Relaxed structures from a DFT study of Fe on Si's site near the interface of pseudomorphic Si0.75Ge0.25 on Si(001)

They can include metastable forms and reference structures, such as a clean host or a free molecule. Learned potentials proposed many of the starting structures, and made any amorphous part.

A periodic cell (FeGe30Si209, net moment 4 μB), relaxed in r2SCAN:
240
Lattice="12.174 0 0 0 12.174 0 0 0 32.9198" pbc="T T T"
Si 7.914 0.598 0.689
Si 11.563 1.853 0.694
Si 3.038 3.032 0.712
Si 6.68 4.286 0.692
Ge 10.343 5.474 0.717
Si 1.829 6.684 0.711
Si 5.469 7.925 0.707
Ge 9.121 9.134 0.715
Ge 0.628 10.309 0.692
Si 4.269 11.564 0.714
Ge 0.013 0.025 2.087
Si 3.66 1.214 2.08
Ge 7.309 2.442 2.084
Si 10.968 3.632 2.107
Si 2.407 4.85 2.063
Si 6.104 6.108 2.057
Si 9.749 7.308 2.12
Si 1.229 8.48 2.109
Si 4.855 9.738 2.086
Si 8.472 10.977 2.087
Ge 4.248 5.496 3.44
Si 7.909 6.709 3.438
Si 1.865 0.608 3.465
Si 5.47 1.797 3.462
Si 9.162 3.027 3.478
Si 0.603 4.274 3.461
Si 11.579 7.894 3.476
Si 3.039 9.134 3.466
Si 6.668 10.353 3.458
Ge 10.307 11.567 3.494
Si 6.088 0.001 4.838
Si 3.611 7.318 4.841
Si 7.29 8.518 4.787
Si 10.971 9.71 4.828
Si 2.464 10.972 4.823
Si 9.721 1.24 4.892
Ge 1.213 2.431 4.865
Ge 4.869 3.625 4.876
Ge 8.531 4.876 4.852
Si 0.003 6.077 4.856
Si 7.888 0.636 6.223
Si 10.38 5.464 6.249
Si 1.82 6.683 6.224
Ge 5.478 7.883 6.205
Ge 9.127 9.085 6.196
Ge 0.618 10.366 6.221
Si 4.26 11.613 6.198
Si 11.54 1.819 6.263
Si 3.031 3.047 6.282
Si 6.707 4.25 6.262
Si -0.001 0.024 7.643
Si 3.655 1.22 7.617
Si 7.305 2.434 7.617
Si 10.965 3.644 7.625
Si 2.428 4.876 7.62
Si 6.079 6.051 7.622
Si 9.712 7.254 7.606
Si 1.206 8.5 7.581
Ge 4.88 9.785 7.597
Ge 8.535 10.973 7.618
Si 1.834 0.626 8.989
Si 5.477 1.845 8.975
Si 9.14 3.019 8.98
Si 0.612 4.265 8.995
Si 4.26 5.444 8.984
Si 7.902 6.648 8.972
Ge 11.539 7.925 8.985
Ge 3.004 9.148 8.997
Si 6.704 10.35 9.005
Si 10.375 11.573 9.025
Si 8.508 4.833 10.328
Ge 6.114 0.022 10.381
Si 9.736 1.213 10.37
Si 1.256 2.454 10.355
Si 4.87 3.638 10.369
Si 0.002 6.085 10.355
Ge 3.653 7.27 10.398
Ge 7.303 8.493 10.381
Si 10.945 9.758 10.412
Si 2.378 10.986 10.379
Ge 11.598 1.804 11.747
Si 6.715 4.232 11.713
Ge 10.319 5.507 11.732
Si 7.954 0.622 11.787
Si 3.05 3.069 11.756
Si 1.776 6.693 11.753
Si 5.483 7.844 11.807
Si 9.126 9.151 11.782
Si 0.601 10.344 11.771
Ge 4.221 11.576 11.775
Si 7.335 2.452 13.123
Si 2.456 4.918 13.094
Si 6.097 5.994 13.12
Si 9.681 7.326 13.143
Si 1.228 8.523 13.122
Si 3.618 1.257 13.152
Ge 10.977 3.67 13.178
Ge 4.87 9.694 13.19
Si 8.526 10.965 13.155
Si 0.012 12.14 13.164
Si 1.833 0.579 14.517
Ge 5.482 1.861 14.53
Si 9.105 3.077 14.537
Si 0.689 4.285 14.516
Fe 4.257 5.483 14.53
Si 7.875 6.68 14.525
Ge 11.543 7.941 14.511
Si 6.723 10.356 14.549
Si 10.353 11.556 14.516
Si 3.011 9.078 14.562
Ge 9.728 1.225 15.908
Ge 1.251 2.434 15.911
Si 8.517 4.885 15.913
Ge 0.021 6.077 15.932
Si 3.611 7.268 15.948
Si 7.292 8.511 15.899
Si 10.937 9.769 15.922
Si 2.429 10.938 15.898
Si 6.086 12.161 15.92
Si 4.926 3.718 15.955
Si 7.886 0.598 17.301
Si 11.571 1.839 17.305
Si 3.096 3.074 17.294
Si 6.732 4.264 17.318
Si 10.329 5.468 17.294
Si 1.832 6.72 17.346
Si 5.465 7.906 17.265
Si 9.116 9.123 17.271
Si 0.601 10.359 17.274
Si 4.251 11.557 17.267
Si 0.002 0.005 18.648
Si 3.666 1.219 18.64
Si 6.091 6.098 18.65
Si 9.735 7.307 18.643
Si 4.865 9.736 18.639
Si 8.513 10.945 18.647
Si 7.321 2.428 18.669
Si 10.954 3.656 18.661
Si 2.443 4.873 18.668
Si 1.199 8.549 18.669
Si 1.832 0.616 20.003
Si 5.482 1.826 20.013
Si 9.14 3.037 20.028
Si 0.61 4.265 20.016
Si 4.27 5.484 20.018
Si 7.913 6.704 20.012
Si 11.552 7.921 20.017
Si 3.042 9.14 20.01
Si 6.689 10.345 20.009
Si 10.345 11.563 20.003
Si 6.089 0 21.373
Si 9.745 1.209 21.378
Si 1.219 2.436 21.371
Si 4.873 3.654 21.374
Si 8.522 4.873 21.371
Si 12.173 6.093 21.372
Si 3.651 7.311 21.372
Si 7.301 8.525 21.375
Si 10.947 9.744 21.377
Si 2.439 10.965 21.371
Si 7.915 0.607 22.734
Si 11.57 1.823 22.735
Si 3.044 3.047 22.73
Si 6.698 4.262 22.733
Si 10.348 5.481 22.732
Si 1.825 6.701 22.731
Si 5.476 7.916 22.734
Si 9.125 9.136 22.738
Si 0.608 10.352 22.728
Si 4.262 11.57 22.733
Si 0.003 0 24.096
Si 3.653 1.222 24.092
Si 7.307 2.434 24.092
Si 10.957 3.653 24.091
Si 2.433 4.873 24.09
Si 6.086 6.088 24.092
Si 9.738 7.306 24.092
Si 1.216 8.526 24.091
Si 4.869 9.743 24.093
Si 8.519 10.959 24.1
Si 1.828 0.612 25.454
Si 5.479 1.827 25.451
Si 9.132 3.042 25.452
Si 0.608 4.264 25.451
Si 4.26 5.479 25.45
Si 7.913 6.695 25.452
Si 11.564 7.916 25.452
Si 3.042 9.135 25.451
Si 6.693 10.349 25.456
Si 10.349 11.568 25.456
Si 6.084 0.002 26.814
Si 9.74 1.22 26.817
Si 1.218 2.439 26.814
Si 4.869 3.653 26.81
Si 8.519 4.867 26.812
Si 12.172 6.089 26.813
Si 3.651 7.306 26.808
Si 7.305 8.521 26.812
Si 10.957 9.74 26.815
Si 2.436 10.96 26.813
Si 7.909 0.609 28.173
Si 11.567 1.831 28.176
Si 3.045 3.046 28.172
Si 6.692 4.258 28.173
Si 10.345 5.475 28.172
Si 1.827 6.699 28.17
Si 5.478 7.91 28.167
Si 9.13 9.132 28.174
Si 0.611 10.35 28.172
Si 4.258 11.568 28.176
Si 0.004 0.002 29.531
Si 3.651 1.222 29.537
Si 7.298 2.432 29.536
Si 10.956 3.654 29.541
Si 2.436 4.874 29.53
Si 6.079 6.084 29.53
Si 9.733 7.301 29.529
Si 1.221 8.525 29.532
Si 4.872 9.735 29.526
Si 8.521 10.96 29.535
Si 1.827 0.61 30.896
Si 5.474 1.827 30.904
Si 9.124 3.04 30.895
Si 0.616 4.265 30.894
Si 4.256 5.48 30.9
Si 7.902 6.696 30.886
Si 11.563 7.908 30.881
Si 3.053 9.125 30.891
Si 6.691 10.349 30.89
Si 10.351 11.573 30.888
Si 8.495 4.866 32.241
Si 0.018 6.097 32.249
Si 7.275 8.514 32.244
Si 10.953 9.735 32.223
Si 2.471 10.96 32.242
Si 9.742 1.218 32.261
Si 1.219 2.438 32.257
Si 4.856 3.654 32.266
Si 3.649 7.304 32.268
Si 6.086 12.17 32.26

A periodic cell (FeGe30Si209, charge -2, net moment 2 μB), relaxed in r2SCAN:
240
Lattice="12.174 0 0 0 12.174 0 0 0 32.9198" pbc="T T T"
Si 7.915 0.599 0.691
Si 11.564 1.854 0.696
Si 3.039 3.032 0.715
Si 6.681 4.287 0.694
Ge 10.343 5.475 0.719
Si 1.83 6.684 0.713
Si 5.47 7.925 0.71
Ge 9.122 9.134 0.717
Ge 0.629 10.309 0.695
Si 4.27 11.565 0.715
Ge 0.014 0.025 2.092
Si 3.663 1.214 2.082
Ge 7.311 2.443 2.088
Si 10.97 3.633 2.11
Si 2.408 4.85 2.067
Si 6.106 6.107 2.062
Si 9.75 7.308 2.125
Si 1.23 8.479 2.112
Si 4.855 9.739 2.089
Si 8.473 10.978 2.091
Ge 4.25 5.495 3.447
Si 7.91 6.71 3.445
Si 1.869 0.607 3.468
Si 5.471 1.798 3.467
Si 9.165 3.03 3.482
Si 0.605 4.274 3.466
Si 11.58 7.893 3.481
Si 3.04 9.133 3.471
Si 6.668 10.353 3.462
Ge 10.307 11.567 3.5
Si 6.089 0.002 4.844
Si 3.613 7.318 4.85
Si 7.29 8.519 4.794
Si 10.972 9.709 4.834
Si 2.466 10.971 4.829
Si 9.723 1.242 4.896
Ge 1.217 2.43 4.87
Ge 4.871 3.625 4.886
Ge 8.533 4.877 4.861
Si 0.006 6.077 4.863
Si 7.89 0.639 6.228
Si 1.823 6.682 6.234
Ge 5.481 7.884 6.216
Ge 9.128 9.086 6.203
Ge 0.619 10.364 6.228
Si 4.262 11.613 6.206
Si 11.544 1.819 6.268
Si 3.031 3.047 6.293
Si 6.709 4.251 6.272
Si 10.383 5.465 6.258
Si 3.657 1.219 7.626
Si 7.305 2.434 7.627
Si 10.972 3.642 7.632
Si 2.431 4.877 7.633
Si 6.081 6.051 7.635
Si 9.713 7.256 7.615
Si 1.209 8.5 7.592
Ge 4.881 9.787 7.61
Ge 8.537 10.978 7.625
Si 0.002 0.023 7.65
Si 1.833 0.628 9
Si 5.476 1.849 8.989
Si 9.144 3.021 8.985
Si 0.613 4.264 9.008
Si 4.262 5.444 8.999
Si 7.907 6.649 8.983
Ge 11.541 7.92 8.995
Ge 3.008 9.142 9.012
Si 6.711 10.352 9.013
Si 10.377 11.574 9.035
Si 8.508 4.828 10.336
Ge 6.112 0.021 10.392
Si 9.736 1.214 10.379
Si 1.267 2.455 10.37
Si 4.87 3.637 10.386
Si 0.012 6.087 10.373
Ge 3.656 7.269 10.417
Ge 7.297 8.495 10.391
Si 10.95 9.757 10.421
Si 2.383 10.987 10.389
Si 6.717 4.249 11.722
Ge 10.32 5.506 11.738
Si 7.951 0.628 11.798
Ge 11.598 1.81 11.755
Si 3.042 3.095 11.778
Si 1.789 6.669 11.775
Si 5.5 7.817 11.822
Si 9.13 9.146 11.786
Si 0.608 10.339 11.781
Ge 4.222 11.573 11.795
Si 7.316 2.457 13.127
Si 1.245 8.517 13.127
Si 3.625 1.269 13.155
Ge 10.981 3.675 13.196
Si 2.55 4.955 13.16
Si 6.016 5.953 13.161
Si 9.675 7.322 13.157
Ge 4.865 9.674 13.194
Si 8.522 10.962 13.157
Si 0.017 12.141 13.167
Si 1.838 0.588 14.521
Si 9.095 3.08 14.532
Si 0.714 4.301 14.494
Fe 4.276 5.491 14.533
Si 7.848 6.666 14.5
Ge 11.55 7.937 14.505
Si 10.353 11.555 14.515
Ge 5.469 1.891 14.557
Si 3.019 9.05 14.587
Si 6.719 10.346 14.553
Ge 9.722 1.228 15.904
Ge 1.256 2.453 15.906
Si 4.89 3.811 15.905
Si 8.501 4.888 15.909
Ge 0.029 6.074 15.932
Si 3.626 7.178 15.901
Si 7.282 8.491 15.892
Si 10.938 9.764 15.918
Si 2.433 10.934 15.886
Si 6.079 12.164 15.905
Si 5.436 7.899 17.247
Si 7.877 0.595 17.293
Si 11.574 1.844 17.293
Si 3.117 3.079 17.28
Si 6.707 4.254 17.299
Si 10.324 5.467 17.277
Si 1.846 6.731 17.333
Si 9.108 9.117 17.259
Si 0.604 10.361 17.267
Si 4.25 11.557 17.263
Si 0 0.007 18.638
Si 3.657 1.223 18.627
Si 6.089 6.098 18.631
Si 9.734 7.304 18.634
Si 4.87 9.731 18.626
Si 8.509 10.943 18.636
Si 7.315 2.433 18.657
Si 10.95 3.658 18.651
Si 2.438 4.873 18.652
Si 1.197 8.545 18.66
Si 1.833 0.613 19.996
Si 5.479 1.824 20.002
Si 9.136 3.032 20.018
Si 0.61 4.266 20.004
Si 4.267 5.484 20.002
Si 7.906 6.703 19.998
Si 11.55 7.923 20.009
Si 3.042 9.142 20
Si 6.684 10.348 20.002
Si 10.342 11.563 19.993
Si 6.088 0.002 21.365
Si 9.745 1.209 21.372
Si 1.215 2.435 21.361
Si 4.87 3.655 21.36
Si 8.52 4.873 21.359
Si 12.17 6.093 21.363
Si 3.65 7.31 21.359
Si 7.3 8.525 21.365
Si 10.943 9.745 21.369
Si 2.436 10.963 21.364
Si 7.913 0.608 22.728
Si 11.571 1.82 22.729
Si 3.042 3.047 22.721
Si 6.696 4.261 22.723
Si 10.345 5.48 22.722
Si 1.824 6.7 22.722
Si 5.474 7.916 22.724
Si 9.121 9.137 22.732
Si 0.606 10.35 22.721
Si 4.261 11.571 22.726
Si 3.651 1.223 24.085
Si 7.306 2.437 24.086
Si 10.956 3.652 24.083
Si 2.432 4.872 24.082
Si 6.085 6.088 24.083
Si 9.736 7.306 24.086
Si 1.214 8.524 24.084
Si 4.868 9.742 24.086
Si 8.517 10.961 24.095
Si 0.003 12.172 24.092
Si 1.828 0.611 25.45
Si 5.478 1.828 25.446
Si 9.131 3.043 25.447
Si 0.607 4.263 25.445
Si 4.259 5.479 25.443
Si 7.911 6.695 25.447
Si 11.562 7.914 25.447
Si 3.041 9.134 25.444
Si 6.691 10.349 25.451
Si 10.348 11.567 25.451
Si 6.083 0.002 26.81
Si 9.739 1.22 26.813
Si 1.217 2.439 26.809
Si 4.868 3.653 26.806
Si 8.519 4.868 26.808
Si 12.171 6.088 26.809
Si 3.65 7.306 26.803
Si 7.304 8.521 26.808
Si 10.956 9.74 26.81
Si 2.436 10.96 26.809
Si 7.909 0.609 28.17
Si 11.566 1.831 28.173
Si 3.045 3.047 28.169
Si 6.692 4.258 28.17
Si 10.344 5.475 28.169
Si 1.826 6.699 28.167
Si 5.477 7.91 28.164
Si 9.13 9.132 28.171
Si 0.61 10.35 28.168
Si 4.259 11.567 28.174
Si 0.004 0.003 29.529
Si 3.651 1.222 29.535
Si 7.298 2.433 29.535
Si 10.956 3.654 29.539
Si 2.436 4.874 29.529
Si 6.079 6.084 29.529
Si 9.733 7.301 29.528
Si 1.221 8.525 29.53
Si 4.872 9.735 29.525
Si 8.521 10.96 29.533
Si 1.827 0.61 30.895
Si 5.474 1.827 30.904
Si 9.124 3.04 30.895
Si 0.615 4.266 30.894
Si 4.256 5.48 30.9
Si 7.902 6.696 30.886
Si 11.564 7.908 30.88
Si 3.053 9.125 30.891
Si 6.692 10.348 30.89
Si 10.351 11.573 30.888
Si 8.495 4.866 32.242
Si 0.019 6.098 32.249
Si 7.276 8.514 32.246
Si 10.954 9.735 32.224
Si 2.472 10.961 32.242
Si 9.743 1.218 32.262
Si 1.22 2.438 32.258
Si 4.857 3.654 32.267
Si 3.65 7.304 32.269
Si 6.087 12.17 32.26

A periodic cell (FeGe30Si209, charge -1, net moment 3 μB), relaxed in r2SCAN:
240
Lattice="12.174 0 0 0 12.174 0 0 0 32.9198" pbc="T T T"
Si 7.914 0.599 0.689
Si 11.563 1.854 0.695
Si 3.038 3.032 0.713
Si 6.68 4.286 0.693
Ge 10.343 5.474 0.717
Si 1.829 6.684 0.711
Si 5.469 7.924 0.708
Ge 9.121 9.133 0.715
Ge 0.628 10.308 0.692
Si 4.269 11.564 0.714
Ge 0.013 0.025 2.088
Si 3.661 1.214 2.08
Ge 7.31 2.442 2.085
Si 10.968 3.632 2.108
Si 2.407 4.85 2.065
Si 6.104 6.107 2.058
Si 9.748 7.308 2.121
Si 1.229 8.479 2.109
Si 4.854 9.738 2.086
Si 8.472 10.977 2.087
Ge 4.248 5.495 3.443
Si 7.909 6.709 3.44
Si 1.866 0.607 3.465
Si 5.47 1.797 3.463
Si 9.162 3.028 3.478
Si 0.603 4.273 3.462
Si 11.579 7.893 3.477
Si 3.038 9.133 3.467
Si 6.667 10.353 3.458
Ge 10.306 11.566 3.494
Si 6.088 0.001 4.839
Si 3.611 7.318 4.845
Si 7.288 8.518 4.788
Si 10.97 9.709 4.828
Si 2.464 10.972 4.824
Si 9.721 1.24 4.892
Ge 1.215 2.429 4.866
Ge 4.869 3.624 4.88
Ge 8.53 4.876 4.854
Si 0.004 6.077 4.857
Si 7.888 0.636 6.223
Si 10.38 5.464 6.25
Si 1.821 6.683 6.228
Ge 5.478 7.884 6.209
Ge 9.125 9.087 6.195
Ge 0.617 10.364 6.221
Si 4.26 11.612 6.199
Si 11.541 1.816 6.262
Si 3.03 3.046 6.286
Si 6.707 4.25 6.266
Si 12.173 0.021 7.644
Si 3.655 1.218 7.619
Si 7.305 2.432 7.62
Si 10.967 3.641 7.623
Si 2.428 4.876 7.624
Si 6.079 6.051 7.627
Si 9.709 7.256 7.603
Si 1.206 8.501 7.585
Ge 4.88 9.787 7.601
Ge 8.535 10.975 7.621
Si 1.831 0.625 8.99
Si 5.476 1.845 8.979
Si 9.143 3.018 8.979
Si 0.609 4.264 8.996
Si 4.26 5.443 8.99
Si 7.905 6.648 8.973
Ge 11.534 7.926 8.982
Ge 3.005 9.147 9.002
Si 6.707 10.35 9.008
Si 10.375 11.573 9.031
Si 8.51 4.828 10.325
Ge 6.112 0.02 10.387
Si 9.737 1.214 10.375
Si 1.259 2.453 10.354
Si 4.871 3.636 10.374
Si 12.171 6.089 10.352
Ge 3.652 7.271 10.403
Ge 7.298 8.492 10.383
Si 10.945 9.756 10.417
Si 2.38 10.988 10.384
Si 6.721 4.242 11.708
Ge 10.318 5.506 11.732
Si 1.768 6.682 11.745
Si 7.952 0.624 11.793
Ge 11.599 1.809 11.751
Si 3.041 3.082 11.755
Si 5.493 7.823 11.811
Si 9.125 9.146 11.784
Si 0.604 10.341 11.777
Ge 4.221 11.575 11.787
Si 7.33 2.458 13.121
Si 2.494 4.942 13.1
Si 6.052 5.963 13.137
Si 1.233 8.514 13.121
Si 3.62 1.269 13.152
Ge 10.986 3.677 13.189
Si 9.671 7.32 13.151
Ge 4.868 9.677 13.19
Si 8.523 10.963 13.157
Si 0.015 12.141 13.166
Si 1.839 0.579 14.52
Ge 5.475 1.893 14.54
Si 9.104 3.082 14.534
Si 0.713 4.297 14.504
Fe 4.25 5.482 14.527
Si 7.851 6.669 14.515
Ge 11.543 7.936 14.507
Si 10.353 11.556 14.516
Si 3.017 9.046 14.571
Si 6.717 10.355 14.552
Si 6.08 -0.001 15.911
Ge 9.728 1.228 15.906
Ge 1.264 2.445 15.908
Si 4.923 3.777 15.945
Si 8.51 4.886 15.916
Ge 0.03 6.077 15.935
Si 3.618 7.217 15.945
Si 7.282 8.503 15.897
Si 10.938 9.765 15.92
Si 2.436 10.925 15.889
Si 7.884 0.598 17.297
Si 11.578 1.844 17.297
Si 3.115 3.081 17.291
Si 6.73 4.253 17.325
Si 10.33 5.468 17.286
Si 5.451 7.904 17.266
Si 9.111 9.12 17.264
Si 0.604 10.359 17.27
Si 4.252 11.557 17.265
Si 1.835 6.732 17.354
Si 0.004 0.007 18.641
Si 3.663 1.222 18.636
Si 6.095 6.098 18.648
Si 9.736 7.306 18.64
Si 4.869 9.736 18.637
Si 8.512 10.944 18.641
Si 7.325 2.427 18.673
Si 10.954 3.657 18.657
Si 2.44 4.874 18.665
Si 1.194 8.551 18.674
Si 1.834 0.614 20.001
Si 5.483 1.823 20.011
Si 9.144 3.034 20.029
Si 0.611 4.265 20.013
Si 4.27 5.485 20.013
Si 7.913 6.704 20.01
Si 11.547 7.925 20.019
Si 3.043 9.143 20.009
Si 6.688 10.348 20.009
Si 10.345 11.563 19.997
Si 6.091 0.001 21.373
Si 9.749 1.208 21.378
Si 1.218 2.435 21.368
Si 4.873 3.654 21.369
Si 8.524 4.873 21.369
Si 12.171 6.094 21.369
Si 3.652 7.312 21.368
Si 7.303 8.527 21.373
Si 10.944 9.747 21.377
Si 2.438 10.966 21.371
Si 7.916 0.608 22.734
Si 11.573 1.821 22.735
Si 3.044 3.047 22.727
Si 6.698 4.262 22.73
Si 10.348 5.481 22.73
Si 1.825 6.701 22.728
Si 5.476 7.917 22.73
Si 9.123 9.139 22.739
Si 0.607 10.352 22.727
Si 4.263 11.571 22.733
Si 3.653 1.223 24.091
Si 7.308 2.436 24.091
Si 10.958 3.652 24.089
Si 2.433 4.873 24.087
Si 6.086 6.089 24.089
Si 9.738 7.307 24.091
Si 1.215 8.526 24.089
Si 4.869 9.743 24.091
Si 8.518 10.961 24.102
Si 0.004 12.173 24.097
Si 5.48 1.828 25.45
Si 0.609 4.264 25.45
Si 4.26 5.479 25.447
Si 3.042 9.134 25.449
Si 1.829 0.612 25.454
Si 9.132 3.043 25.451
Si 7.913 6.696 25.45
Si 11.564 7.915 25.451
Si 6.691 10.35 25.456
Si 10.349 11.568 25.457
Si 6.083 0.002 26.814
Si 9.74 1.22 26.817
Si 1.218 2.439 26.813
Si 4.869 3.653 26.809
Si 8.52 4.868 26.811
Si 12.172 6.088 26.812
Si 3.651 7.306 26.806
Si 7.305 8.521 26.811
Si 10.957 9.74 26.814
Si 2.436 10.96 26.812
Si 7.909 0.609 28.173
Si 11.567 1.831 28.176
Si 3.046 3.046 28.171
Si 6.692 4.259 28.172
Si 10.345 5.476 28.171
Si 1.827 6.699 28.169
Si 5.477 7.91 28.166
Si 9.13 9.132 28.173
Si 0.611 10.35 28.171
Si 4.258 11.568 28.176
Si 0.004 0.002 29.531
Si 3.651 1.222 29.537
Si 7.298 2.433 29.536
Si 10.956 3.655 29.541
Si 2.436 4.874 29.53
Si 6.079 6.084 29.53
Si 9.733 7.301 29.529
Si 1.221 8.525 29.531
Si 4.872 9.735 29.526
Si 8.521 10.96 29.534
Si 1.827 0.61 30.896
Si 5.474 1.827 30.904
Si 9.124 3.04 30.895
Si 0.616 4.266 30.894
Si 4.256 5.48 30.9
Si 7.902 6.696 30.886
Si 11.563 7.908 30.881
Si 3.053 9.125 30.891
Si 6.691 10.348 30.89
Si 10.351 11.573 30.888
Si 8.495 4.866 32.241
Si 0.018 6.097 32.249
Si 7.275 8.514 32.245
Si 10.953 9.735 32.224
Si 2.471 10.96 32.242
Si 9.742 1.218 32.261
Si 1.219 2.438 32.257
Si 4.857 3.654 32.266
Si 3.649 7.304 32.269
Si 6.086 12.17 32.259
